Relaxed structures from a DFT study of SiH2CH3 adsorbed on Si-terminated tetragonal MoSi2(112) precovered with 16.9 Si per nm²

They can include metastable forms and reference structures, such as a clean host or a free molecule. Learned potentials proposed many of the starting structures, and made any amorphous part.

A slab (CH5Mo24Si82), relaxed in rev-vdW-DF2 with the first 48 atoms held:
112
Lattice="12.8556 0 0 -3.222 9.6417 0 0 0 27.5" pbc="T T F"
Si 3.178 3.18 6
Si 9.606 3.18 6
Si -0.039 6.394 6
Si 6.389 6.394 6
Si 3.172 9.608 6
Si 9.6 9.608 6
Si 5.609 2.397 6.673
Si 12.036 2.397 6.673
Si 2.392 5.611 6.673
Si 8.82 5.611 6.673
Si -0.825 8.825 6.673
Si 5.603 8.825 6.673
Mo 1.581 1.583 7.321
Mo 8.009 1.583 7.321
Mo 4.793 4.797 7.321
Mo 11.22 4.797 7.321
Mo 1.576 8.011 7.321
Mo 8.004 8.011 7.321
Si 3.982 0.769 7.968
Si 10.41 0.769 7.968
Si 0.765 3.983 7.968
Si 7.193 3.983 7.968
Si 3.977 7.197 7.968
Si 10.404 7.197 7.968
Si 3.196 3.199 8.641
Si 9.624 3.199 8.641
Si -0.02 6.413 8.641
Si 6.407 6.413 8.641
Si 3.191 9.627 8.641
Si 9.619 9.627 8.641
Mo 5.597 2.385 9.289
Mo 12.024 2.385 9.289
Mo 2.38 5.599 9.289
Mo 8.808 5.599 9.289
Mo -0.836 8.813 9.289
Mo 5.591 8.813 9.289
Si 1.57 1.571 9.937
Si 7.997 1.571 9.937
Si 4.781 4.785 9.937
Si 11.209 4.785 9.937
Si 1.564 7.999 9.937
Si 7.992 7.999 9.937
Si 4 0.787 10.609
Si 10.428 0.787 10.609
Si 0.784 4.001 10.609
Si 7.212 4.001 10.609
Si 3.995 7.215 10.609
Si 10.423 7.215 10.609
Mo 3.181 3.184 11.291
Mo 9.599 3.179 11.285
Mo -0.012 6.389 11.3
Mo 6.416 6.424 11.295
Mo 3.162 9.629 11.271
Mo 9.62 9.634 11.276
Si 5.573 2.412 11.892
Si 12.023 2.412 11.898
Si 2.378 5.605 11.92
Si -0.817 8.787 11.924
Si 5.596 8.825 11.925
Si 8.83 5.583 11.997
Si 1.633 7.977 12.493
Si 8.021 8.09 12.477
Si 1.599 1.594 12.566
Si 7.991 1.603 12.601
Si 4.779 4.827 12.608
Si 11.154 4.782 12.728
Mo 10.402 0.853 13.224
Mo 7.102 3.985 13.224
Mo -2.366 7.243 13.196
Mo 4.009 7.25 13.162
Mo 4.05 0.732 13.303
Mo 0.811 3.959 13.284
Si 6.699 6.416 13.795
Si 3.189 9.567 13.769
Si 9.523 9.586 13.83
Si 3.208 3.159 13.853
Si 9.44 3.198 13.87
Si 0.03 6.375 13.883
Si 11.63 2.928 14.539
Si 5.948 2.164 14.639
Si 2.904 5.393 14.554
Si -1.141 9.305 14.552
Si 5.377 9.444 14.677
Si 8.713 7.36 14.991
Si 1.229 8.279 14.982
Si 1.208 2.54 15.444
Si 5.99 4.665 15.497
Si 11.071 0.064 15.579
Si 5.203 6.962 15.593
Si -1.709 6.528 15.657
Si 3.437 1.609 15.767
Si 8.177 3.834 15.872
Si 0.481 4.896 15.981
Si 3.055 7.629 16.41
Si -0.698 8.481 16.711
Si -0.35 1.355 16.905
Si 6.858 2.113 16.881
Si 11.592 3.539 16.916
Si 4.43 9.543 16.948
Si 4.696 3.28 16.993
Si 9.784 5.123 17.018
Si 2.6 5.318 16.962
Si 6.514 8.352 17.017
Si 8.725 7.272 17.436
Si -2.616 9.089 17.989
H 3.27 1.057 19.602
H 1.914 2.198 19.769
C 2.384 1.303 20.206
Si -2.045 9.497 20.229
H -1.408 8.281 20.826
H -0.041 0.187 21.034
H 2.719 1.554 21.223

A slab (CH5Mo24Si82), relaxed in rev-vdW-DF2 with the first 48 atoms held:
112
Lattice="12.8556 0 0 -3.222 9.6417 0 0 0 27.5" pbc="T T F"
Si 3.178 3.18 6
Si 9.606 3.18 6
Si -0.039 6.394 6
Si 6.389 6.394 6
Si 3.172 9.608 6
Si 9.6 9.608 6
Si 5.609 2.397 6.673
Si 12.036 2.397 6.673
Si 2.392 5.611 6.673
Si 8.82 5.611 6.673
Si -0.825 8.825 6.673
Si 5.603 8.825 6.673
Mo 1.581 1.583 7.321
Mo 8.009 1.583 7.321
Mo 4.793 4.797 7.321
Mo 11.22 4.797 7.321
Mo 1.576 8.011 7.321
Mo 8.004 8.011 7.321
Si 3.982 0.769 7.968
Si 10.41 0.769 7.968
Si 0.765 3.983 7.968
Si 7.193 3.983 7.968
Si 3.977 7.197 7.968
Si 10.404 7.197 7.968
Si 3.196 3.199 8.641
Si 9.624 3.199 8.641
Si -0.02 6.413 8.641
Si 6.407 6.413 8.641
Si 3.191 9.627 8.641
Si 9.619 9.627 8.641
Mo 5.597 2.385 9.289
Mo 12.024 2.385 9.289
Mo 2.38 5.599 9.289
Mo 8.808 5.599 9.289
Mo -0.836 8.813 9.289
Mo 5.591 8.813 9.289
Si 1.57 1.571 9.937
Si 7.997 1.571 9.937
Si 4.781 4.785 9.937
Si 11.209 4.785 9.937
Si 1.564 7.999 9.937
Si 7.992 7.999 9.937
Si 4 0.787 10.609
Si 10.428 0.787 10.609
Si 0.784 4.001 10.609
Si 7.212 4.001 10.609
Si 3.995 7.215 10.609
Si 10.423 7.215 10.609
Mo 3.174 9.629 11.239
Mo 3.186 3.217 11.35
Mo 9.606 3.183 11.273
Mo -0.024 6.386 11.271
Mo 6.424 6.421 11.321
Mo 9.634 9.634 11.305
Si 5.565 2.418 11.905
Si 12.019 2.397 11.905
Si -0.824 8.797 11.909
Si 5.602 8.803 11.941
Si 2.348 5.583 11.993
Si 8.844 5.585 11.994
Si 1.597 8.011 12.352
Si 1.648 1.583 12.535
Si 8.022 8.088 12.512
Si 8.021 1.589 12.577
Si 4.807 4.877 12.6
Si 11.132 4.773 12.755
Mo 4.076 0.693 13.219
Mo 10.414 0.814 13.217
Mo 7.121 3.965 13.218
Mo -2.326 7.271 13.245
Mo 3.922 7.303 13.194
Mo 0.732 3.903 13.283
Si 6.443 0.023 13.721
Si 0.044 6.354 13.821
Si 9.431 3.153 13.86
Si 3.111 3.408 13.943
Si 6.854 6.358 13.872
Si 9.602 9.602 13.885
Si 11.59 2.89 14.573
Si -0.83 9.048 14.572
Si 5.912 2.177 14.661
Si 1.673 8.022 14.71
Si 5.334 9.335 14.651
Si 3.321 5.59 14.927
Si 8.731 7.385 15.043
Si 1.107 1.943 15.108
Si 5.912 4.579 15.478
Si 5.257 6.887 15.491
Si 3.472 1.703 15.565
Si 7.742 9.597 15.603
Si -1.677 6.398 15.677
Si 8.139 3.789 15.845
Si 0.298 4.851 15.799
Si 6.959 1.971 16.83
Si -0.805 8.358 16.822
Si -0.368 1.207 16.935
Si 11.597 3.419 16.923
Si 2.109 5.868 16.928
Si 4.174 9.319 16.892
Si 4.842 3.048 17.037
Si 9.752 5.051 17.03
Si 1.795 8.243 17.038
Si 6.354 8.233 17.103
Si 8.735 7.228 17.455
Si -2.632 9.02 18.216
H 2.387 2.5 18.605
Si 2.61 4.971 19.052
H 0.927 3.176 19.373
C 2.027 3.207 19.366
H 4.061 5.175 19.357
H 1.839 5.882 19.965
H 2.385 2.864 20.349

A slab (CH5Mo24Si82), relaxed in rev-vdW-DF2 with the first 48 atoms held:
112
Lattice="12.8556 0 0 -3.222 9.6417 0 0 0 27.5" pbc="T T F"
Si 3.178 3.18 6
Si 9.606 3.18 6
Si -0.039 6.394 6
Si 6.389 6.394 6
Si 3.172 9.608 6
Si 9.6 9.608 6
Si 5.609 2.397 6.673
Si 12.036 2.397 6.673
Si 2.392 5.611 6.673
Si 8.82 5.611 6.673
Si -0.825 8.825 6.673
Si 5.603 8.825 6.673
Mo 1.581 1.583 7.321
Mo 8.009 1.583 7.321
Mo 4.793 4.797 7.321
Mo 11.22 4.797 7.321
Mo 1.576 8.011 7.321
Mo 8.004 8.011 7.321
Si 3.982 0.769 7.968
Si 10.41 0.769 7.968
Si 0.765 3.983 7.968
Si 7.193 3.983 7.968
Si 3.977 7.197 7.968
Si 10.404 7.197 7.968
Si 3.196 3.199 8.641
Si 9.624 3.199 8.641
Si -0.02 6.413 8.641
Si 6.407 6.413 8.641
Si 3.191 9.627 8.641
Si 9.619 9.627 8.641
Mo 5.597 2.385 9.289
Mo 12.024 2.385 9.289
Mo 2.38 5.599 9.289
Mo 8.808 5.599 9.289
Mo -0.836 8.813 9.289
Mo 5.591 8.813 9.289
Si 1.57 1.571 9.937
Si 7.997 1.571 9.937
Si 4.781 4.785 9.937
Si 11.209 4.785 9.937
Si 1.564 7.999 9.937
Si 7.992 7.999 9.937
Si 4 0.787 10.609
Si 10.428 0.787 10.609
Si 0.784 4.001 10.609
Si 7.212 4.001 10.609
Si 3.995 7.215 10.609
Si 10.423 7.215 10.609
Mo 3.178 3.186 11.291
Mo 9.6 3.181 11.288
Mo -0.014 6.383 11.297
Mo 6.421 6.423 11.301
Mo 3.161 9.628 11.269
Mo 9.625 9.638 11.296
Si 5.574 2.414 11.887
Si 12.014 2.411 11.904
Si 2.379 5.594 11.919
Si -0.818 8.788 11.917
Si 5.596 8.821 11.928
Si 8.823 5.585 12.002
Si 1.624 1.595 12.521
Si 1.636 7.974 12.459
Si 8.014 8.09 12.487
Si 7.989 1.6 12.591
Si 4.774 4.824 12.609
Si 11.139 4.788 12.729
Mo 10.392 0.843 13.228
Mo 7.095 3.986 13.23
Mo 4.001 7.243 13.156
Mo -2.361 7.265 13.225
Mo 4.05 0.719 13.285
Mo 0.809 3.939 13.317
Si 6.669 6.422 13.81
Si 3.194 9.57 13.761
Si 3.221 3.15 13.873
Si 9.414 3.171 13.882
Si 0.028 6.377 13.857
Si 9.525 9.594 13.853
Si 5.957 2.148 14.628
Si 11.6 2.987 14.563
Si 2.885 5.378 14.558
Si -1.052 9.172 14.586
Si 5.364 9.404 14.696
Si 1.336 8.218 14.922
Si 8.683 7.361 15.011
Si 1.137 2.054 15.161
Si 5.961 4.663 15.495
Si 11.031 0.035 15.593
Si 5.118 6.956 15.605
Si -1.669 6.495 15.684
Si 3.444 1.552 15.764
Si 8.138 3.804 15.889
Si 0.397 4.915 15.884
Si 2.998 7.624 16.55
Si -0.651 8.432 16.789
Si -0.393 1.327 16.926
Si 6.772 2.104 16.9
Si 11.606 3.528 16.92
Si 2.517 5.298 16.947
Si 4.603 3.313 16.978
Si 9.766 5.103 17.013
Si 6.476 8.318 17.023
Si 4.395 9.537 16.976
Si 8.69 7.238 17.445
Si -2.64 9.05 17.972
H 3.26 0.937 19.667
H 1.924 2.104 19.834
Si -2.095 9.411 20.227
C 2.367 1.19 20.259
H -1.492 8.167 20.803
H 12.763 0.108 21.027
H 2.686 1.409 21.288

A slab (CH5Mo24Si82), relaxed in rev-vdW-DF2 with the first 48 atoms held:
112
Lattice="12.8556 0 0 -3.222 9.6417 0 0 0 27.5" pbc="T T F"
Si 3.178 3.18 6
Si 9.606 3.18 6
Si -0.039 6.394 6
Si 6.389 6.394 6
Si 3.172 9.608 6
Si 9.6 9.608 6
Si 5.609 2.397 6.673
Si 12.036 2.397 6.673
Si 2.392 5.611 6.673
Si 8.82 5.611 6.673
Si -0.825 8.825 6.673
Si 5.603 8.825 6.673
Mo 1.581 1.583 7.321
Mo 8.009 1.583 7.321
Mo 4.793 4.797 7.321
Mo 11.22 4.797 7.321
Mo 1.576 8.011 7.321
Mo 8.004 8.011 7.321
Si 3.982 0.769 7.968
Si 10.41 0.769 7.968
Si 0.765 3.983 7.968
Si 7.193 3.983 7.968
Si 3.977 7.197 7.968
Si 10.404 7.197 7.968
Si 3.196 3.199 8.641
Si 9.624 3.199 8.641
Si -0.02 6.413 8.641
Si 6.407 6.413 8.641
Si 3.191 9.627 8.641
Si 9.619 9.627 8.641
Mo 5.597 2.385 9.289
Mo 12.024 2.385 9.289
Mo 2.38 5.599 9.289
Mo 8.808 5.599 9.289
Mo -0.836 8.813 9.289
Mo 5.591 8.813 9.289
Si 1.57 1.571 9.937
Si 7.997 1.571 9.937
Si 4.781 4.785 9.937
Si 11.209 4.785 9.937
Si 1.564 7.999 9.937
Si 7.992 7.999 9.937
Si 4 0.787 10.609
Si 10.428 0.787 10.609
Si 0.784 4.001 10.609
Si 7.212 4.001 10.609
Si 3.995 7.215 10.609
Si 10.423 7.215 10.609
Mo 3.181 3.184 11.291
Mo 9.6 3.179 11.286
Mo -0.012 6.389 11.3
Mo 6.416 6.424 11.293
Mo 3.162 9.629 11.271
Mo 9.62 9.633 11.278
Si 5.573 2.412 11.892
Si 12.023 2.411 11.899
Si 2.378 5.605 11.92
Si -0.817 8.787 11.925
Si 5.596 8.826 11.925
Si 8.83 5.583 11.997
Si 1.632 7.978 12.492
Si 8.02 8.091 12.478
Si 1.599 1.594 12.568
Si 7.991 1.603 12.601
Si 4.779 4.826 12.606
Si 11.155 4.781 12.729
Mo 10.402 0.854 13.225
Mo 7.101 3.986 13.223
Mo -2.366 7.242 13.197
Mo 4.009 7.25 13.16
Mo 4.049 0.733 13.304
Mo 0.81 3.959 13.284
Si 6.688 6.417 13.792
Si 3.189 9.567 13.77
Si 9.525 9.585 13.833
Si 3.206 3.161 13.854
Si 9.44 3.198 13.87
Si 0.03 6.375 13.882
Si 11.63 2.927 14.54
Si 5.949 2.164 14.638
Si 2.903 5.395 14.554
Si -1.138 9.303 14.556
Si 5.378 9.444 14.679
Si 8.706 7.352 14.978
Si 1.236 8.277 14.98
Si 1.204 2.541 15.448
Si 5.987 4.665 15.496
Si 11.075 0.069 15.583
Si 5.191 6.962 15.591
Si -1.708 6.527 15.658
Si 3.435 1.613 15.766
Si 8.175 3.836 15.87
Si 0.481 4.899 15.982
Si 3.05 7.634 16.426
Si -0.693 8.477 16.715
Si -0.355 1.364 16.922
Si 6.857 2.115 16.881
Si 11.589 3.547 16.915
Si 4.696 3.279 16.994
Si 9.777 5.126 17.019
Si 2.6 5.319 16.963
Si 6.51 8.351 17.009
Si 4.43 9.546 16.951
Si 8.719 7.278 17.412
Si -2.618 9.087 17.985
H -0.392 7.285 20.118
Si -2.144 9.05 20.285
H -1.98 6.568 20.484
H 1.985 0.561 20.592
C -1.312 7.414 20.707
H 9.453 9.223 21.077
H -1.048 7.371 21.774
